We ran DD-PBE0 on Cl on O's site in amorphous In-Zn oxide (In:Zn = 1:2) (Fermi level at the conduction band minimum, against ½Cl2 and ½O2) (remark: a learned potential made the glass; not checked against measurements) and found that its σ(E_f) over sites, q = +1 is 0.41 eV.